Simulation summary

[r²SCAN] La5In4Sn (#123) (remark: elastically unstable): density = 6.82 g/cm³
[r²SCAN] KZn2(BO3)Cl2 (#155): bulk over shear modulus = 2.35, longitudinal sound speed = 4.49 km/s, transverse sound speed = 2.34 km/s, mean sound speed = 2.62 km/s, Debye temperature = 284 K, minimum lattice thermal conductivity = 0.68 W/(m K)
[r²SCAN+U] Ag3PuCl2F6 (#12): mean Bader basin volume (Ag) = 21.6 Å³, mean Bader basin volume (Pu) = 14.9 Å³, mean Bader basin volume (Cl) = 29.2 Å³, mean Bader basin volume (F) = 15.3 Å³
[r²SCAN+U+rVV10] MoC4O4F6 (#2): computed band gap = 3.54 eV
[r²SCAN+SOC] K2Sn(SH)6 (#148): valence spin splitting = 0.00 meV, valence spin splitting coefficient α = 0.00 eV Å, conduction spin splitting = 0.00 meV, conduction spin splitting coefficient α = 0.00 eV Å
[r²SCAN shifted to the HSE06 gap+SOC] LiPbSeI (R3m): refractive index at 589 nm (across c) = 3.23, refractive index at 589 nm (along c) = 3.16
[r²SCAN] Y2Pd4GaSi3 (#115) (remark: metallic, and in good metals electrons carry most of the heat): bulk over shear modulus = 2.95, longitudinal sound speed = 5.26 km/s, transverse sound speed = 2.54 km/s, mean sound speed = 2.85 km/s, Debye temperature = 328 K, minimum lattice thermal conductivity = 0.86 W/(m K)
[r²SCAN+rVV10] La5YP6 (#12): mean Bader basin volume (La) = 22.1 Å³, mean Bader basin volume (Y) = 16.1 Å³, mean Bader basin volume (P) = 32.6 Å³
[r²SCAN] Sc4NiCu2Ag (#166): interband ε2 (0.5 eV) = 70, interband ε2 (0.75 eV) = 20, interband ε2 (1 eV) = 9.7, interband ε2 (1.25 eV) = 6.5, interband ε2 (1.5 eV) = 6.3, interband ε2 (2 eV) = 6.6
[r²SCAN] Ba3Y2ReO9 (#164): states at Fermi level with spin-orbit coupling = 0.17 per eV per atom
[r²SCAN] CaMg5Sn2 (#71): mean Bader basin volume (Ca) = 17.6 Å³, mean Bader basin volume (Mg) = 11.9 Å³, mean Bader basin volume (Sn) = 58.2 Å³
[r²SCAN] CaMg2MnSe4 (#139): elastic constant (C11) = 119 GPa, elastic constant (C12) = 28.1 GPa, elastic constant (C13) = 35.6 GPa, elastic constant (C33) = 129 GPa, elastic constant (C44) = 38.6 GPa, elastic constant (C66) = 35.3 GPa
[r²SCAN] Y3AgCd3Ga2 (#189): states at the Fermi level per eV per atom of its element (Y 4d) = 0.61, states at the Fermi level per eV per atom of its element (Ag 4d) = 0.025, states at the Fermi level per eV per atom of its element (Cd 4d) = 0.010, states at the Fermi level per eV per atom of its element (Ga 4s) = 0.008, states at the Fermi level per eV per atom of its element (Ga 4p) = 0.34
[r²SCAN+rVV10] La4IrTeSe2 (#10): interband ε2 (0.5 eV) = 30, interband ε2 (0.75 eV) = 15, interband ε2 (1 eV) = 7.9, interband ε2 (1.25 eV) = 4.9, interband ε2 (1.5 eV) = 4.8, interband ε2 (2 eV) = 3.4
[r²SCAN] Y4ZnAl (#123): electrons outside the atoms per formula unit = 0.26
[r²SCAN+rVV10 shifted to the HSE06 gap] HfSn2F8 (#12): refractive index at long wavelengths = 1.68, electronic permittivity = 2.84, refractive index at 589 nm = 1.72, birefringence at long wavelengths = 0.061, birefringence at 589 nm = 0.077, Abbe number = 29
[r²SCAN] Gd2Ag (#139): net magnetic moment = 5.35 μB/atom
[r²SCAN] Pd6AlSe2 (#107): bulk modulus = 119 GPa
[r²SCAN] Hf2Mn5B4 (Fmmm): shear modulus = 110 GPa, Young's modulus = 272 GPa, Poisson ratio = 0.24, density = 9.04 g/cm³, hydrostatic bulk modulus = 174 GPa, universal anisotropy index = 0.57
[r²SCAN shifted to the HSE06 gap] Cs2UO2(P2O7) (#59): refractive index at long wavelengths = 1.64, electronic permittivity = 2.71, refractive index at 589 nm = 1.66, birefringence at long wavelengths = 0.064, birefringence at 589 nm = 0.059, Abbe number = 48
[r²SCAN] Y3NiIn2Ga3 (#189): quadrupole coupling size (Ga) = 22.3 MHz, highest NQR line (Ga) = 12.5 MHz
[r²SCAN] Dy2Al (#62): elastic constant (C44) = 39.2 GPa, elastic constant (C55) = 23.8 GPa, elastic constant (C66) = 42.6 GPa
[r²SCAN+U+rVV10] C2H14F4N2O2V (#2): electrons per atom (filled shells, C 2p) = 3.1, band centre from the valence band top (filled shells, C 2p) = -6.00 eV, electrons per atom (filled shells, O 2p) = 4.8, band centre from the valence band top (filled shells, O 2p) = -3.88 eV, electrons per atom (filled shells, F 2p) = 5.6, band centre from the valence band top (filled shells, F 2p) = -4.37 eV
[r²SCAN] PdPt4Au4 (I4/mmm): states at Fermi level with spin-orbit coupling = 0.79 per eV per atom
[r²SCAN+U] BaYMn2O5 (#129): elastic constant (C11) = 337 GPa, elastic constant (C12) = 92.0 GPa, elastic constant (C13) = 63.0 GPa, elastic constant (C33) = 175 GPa, elastic constant (C44) = 55.6 GPa, elastic constant (C66) = 57.5 GPa
[r²SCAN+U] AgNi2TeO6 (#1): elastic constant (C44) = 41.1 GPa, elastic constant (C55) = 52.8 GPa, elastic constant (C66) = 59.5 GPa, elastic constant (C14) = 3.9 GPa, elastic constant (C15) = -8.5 GPa, elastic constant (C16) = 12.5 GPa
[r²SCAN] HfNb4In (Cmmm): formation energy = 0.00 eV/atom
[r²SCAN] Y3ScGe2C (Immm): mean Bader charge (Y) = 1.70 e, mean Bader charge (Sc) = 1.58 e, mean Bader charge (Ge) = -2.22 e, mean Bader charge (C) = -2.25 e
[r²SCAN+rVV10] Cs3U2NpSe9 (#164): sizes of spin moments (with spin-orbit coupling, U) = 0.98 μB, sizes of spin moments (with spin-orbit coupling, Np) = 2.79 μB, sizes of spin moments (with spin-orbit coupling, Se) = 0.13 μB, net spin moment (with spin-orbit coupling) = 3.76 μB per formula unit
[r²SCAN] YAg2Zn3 (#191): interband ε2 (3 eV) = 10, interband ε2 (5 eV) = 6.8
[r²SCAN] YAu2Si2 (#139): shear modulus = 48.8 GPa, Young's modulus = 130 GPa, Poisson ratio = 0.33, density = 9.74 g/cm³, hydrostatic bulk modulus = 126 GPa, universal anisotropy index = 0.64
[r²SCAN+rVV10] Rb2Pb2Se2S (#12): hole mass (at 20° from [101]) = 0.35 m_e, hole mass (along b) = 1.7 m_e, hole mass (at 17° from [10−1]) = 3.9 m_e